With r²SCAN, we obtain for CdZn₃O₄ [No. 8] a hole mass (harmonic mean over directions) of 0.474 m_e.
Calculations on chalcopyrite MgSiAs₂ with GGA-PBEsol yield a hole mass (harmonic mean over directions) of 0.220 m_e.
With GLLB-SC, we obtain for Pb₂HfTiO₆ [No. 160] (ε_biax = +1.5% in the (112̄0) plane, all other strains zero) a hole mass (harmonic mean over directions) of 0.770 m_e.
With SCAN, we obtain for ScInN2 [Pmm2] (+1.5% biaxial strain in the (001) plane, other dimensions held) (remark: doubtful) a hole mass (harmonic mean over directions) of 0.841 m_e.
Calculations on ZrSiC₂ [No. 156] with GGA-PBEsol yield a hole mass (harmonic mean over directions) of 0.624 m_e.
Calculations on InGaAl8As10 [Cm] (-2% biaxial strain in the (100) plane) with GGA-PBE yield a hole mass (harmonic mean over directions) of 0.231 m_e, an energy relative to the unstrained cell of 8.314 meV/atom and a mean in-plane stress, positive in tension of -2.806 GPa.
With GGA-PBEsol, we obtain for BaSrF₂I₂ [No. 166] a hole mass (harmonic mean over directions) of 0.745 m_e.
With r2SCAN+rVV10, we obtain for a sheet of GeS a hole mass (harmonic mean over directions) of 0.182 m_e.
With r²SCAN, we obtain for Ba₂TiSnO₆ [No. 123] (remark: doubtful) a hole mass (harmonic mean over directions) of 1.450 m_e.
With GFN1-xTB (tight binding), we obtain for W₄Se₇Te [No. 8] (ε_biax = +2.4% in the (100) plane, all other strains zero) a hole mass (harmonic mean over directions) of 0.847 m_e, an energy relative to the unstrained cell of 12.58 meV/atom and a mean in-plane stress, positive in tension of 4.246 GPa.
With WC, we obtain for TlGeBrI₂ [No. 8] a hole mass (harmonic mean over directions) of 0.216 m_e.
Calculations on Zr₂HfTiO₈ [No. 1] (ε_biax = +1% in the (100) plane, all other strains zero) with LDA yield a hole mass (harmonic mean over directions) of 2.626 m_e, an energy relative to the unstrained cell of 2.871 meV/atom and a mean in-plane stress, positive in tension of 4.645 GPa.
Calculations on YAl4N5 [C2/m] with r²SCAN yield a hole mass (harmonic mean over directions) of 0.514 m_e.
With r²SCAN, we obtain for HfZrTi₂S₈ [No. 35] a hole mass (harmonic mean over directions) of 0.320 m_e.
Calculations on Pb₃ZrTi₂O₉ [No. 6] (uniaxially strained by -1.5% along [010]) with GGA-PBEsol (remark: doubtful) yield a hole mass (harmonic mean over directions) of 0.517 m_e.
With GGA-PBEsol, we obtain for Si₃CO₈ [No. 65] a hole mass (harmonic mean over directions) of 1.374 m_e.
With PBE+U, we obtain for HfTi₃O₈ [No. 65] (biaxial ε_∥ = +3%, (100) plane) a hole mass (harmonic mean over directions) of 2.090 m_e.
Calculations on ZnPtO3 [Cmcm] (at 6 GPa) with GGA-PBE (remark: doubtful) yield a hole mass (harmonic mean over directions) of 1.438 m_e.
With r²SCAN, we obtain for HfGeSi₂O₈ [No. 17] a hole mass (harmonic mean over directions) of 1.936 m_e and an energy relative to the C222 order of -35.35 meV/atom.
With rev-vdW-DF2, we obtain for AlB₅N₆ [No. 38] (at 4 gigapascals) (remark: doubtful) a hole mass (harmonic mean over directions) of 1.152 m_e.
Calculations on MgZnSSe [P3m1] with r²SCAN yield a hole mass (harmonic mean over directions) of 0.503 m_e.
With GGA-PBEsol, we obtain for BaSr₃F₈ [No. 166] (biaxial ε_∥ = -1%, (0001) plane) (remark: doubtful) a hole mass (harmonic mean over directions) of 2.801 m_e.
With GGA-PBEsol, we obtain for Pb₄Mg₄S₇Se [No. 8] (ε_biax = +1% in the (100) plane, all other strains zero) a hole mass (harmonic mean over directions) of 0.401 m_e, an energy relative to the unstrained cell of 1.308 meV/atom and a mean in-plane stress, positive in tension of 0.823 GPa.
Calculations on h-BN [No. 194] with rev-vdW-DF2 (remark: doubtful) yield a hole mass (harmonic mean over directions) of 0.949 m_e.